{"compound": "Ba2CrSbO6", "space_group": "Fm-3m, cubic", "system": "+1.5% equibiaxial strain in (111)", "method": "TASK", "magnetic moment [Bohr magnetons per atom]": 0.30}
{"compound": "AgZn4Al2", "space_group": "C2/m, monoclinic", "system": "at the lattice parameters of MgZn4Al2", "method": "DFT-HSE06", "remark": "doubtful", "electronic DOS in a window of about ±0.2 eV centered on the Fermi energy [states/eV per atom]": 0.310}
{"compound": "ordered Ba0.5Sr0.5CaOS", "space_group": "P3m1, trigonal", "system": "at the lattice parameters of BaSrCd2O2S2", "method": "LC-ωPBE", "theoretical band gap E_g [eV]": 9.77}
{"compound": "AcLaTl2Se2S2", "space_group": "P2/m, monoclinic", "system": "[010]–[100] shear strain: +0.75%", "method": "r2SCAN-L", "theoretical lowest direct bandgap [eV]": 2.303}
{"compound": "K2SrO2", "space_group": "P-3m1, trigonal", "method": "B1WC", "theoretical band gap E_g [eV]": 1.60}
{"compound": "Zr2AgIn", "space_group": "Pmm2, orthorhombic", "method": "DFT (LDA)", "electronic DOS in a window of about ±0.2 eV centered on the Fermi energy [states/eV per atom]": 0.810, "average v_F [10⁵ m/s]": 2.873}
{"compound": "YLiO2", "space_group": "R-3m, rhombohedral", "method": "EV93", "harmonic average of the effective mass of holes over crystal directions [mₑ]": 1.452, "median photon energy of the optical transitions [eV]": 9.039}
{"compound": "CsCl-type cobalt monosilicide", "space_group": "Pm-3m, cubic", "system": "-2.25% (001) biaxial strain, out-of-plane dimension fixed", "method": "MVS", "electronic DOS in a window of about ±0.2 eV centered on the Fermi energy [states/eV per atom]": 0.624, "average v_F [10⁵ m/s]": 2.611, "spin polarisation in the vicinity of the Fermi level [%]": -64.69, "max. atomic spin moment m_s [μ_B]": 0.714}
{"compound": "Sb2Se2Te", "space_group": "R3m", "system": "-2.4% uniaxial strain along [1-100]", "method": "HSE06+D3(BJ)", "theoretical lowest direct bandgap [eV]": 0.492, "strain-induced change in total energy [meV per atom]": 3.616, "σ (uniaxial, tension positive) [GPa]": -1.816}
{"compound": "TaVSn2", "space_group": "I4mm, tetragonal", "method": "PET-OMAD-S (machine-learned potential)", "elastic stiffness constant C44 [GPa]": 36.06, "Poisson's ratio (Hill)": 0.317, "polycrystalline longitudinal sound velocity [km s⁻¹]": 3.978, "speed of sound (shear waves, polycrystal) [km s⁻¹]": 2.061, "Debye characteristic temperature from elastic data [K]": 251.0}
{"compound": "Pb2TiNbO6", "space_group": "P4/mmm, tetragonal", "method": "HISS", "remark": "without LO-TO splitting", "highest Γ-point phonon frequency [cm⁻¹]": 616}
{"compound": "Cs2MoOF5", "space_group": "I4mm, tetragonal", "method": "DFT-r2SCAN", "lowest zone-centre optic mode frequency (negative when imaginary) [cm⁻¹]": 55.85}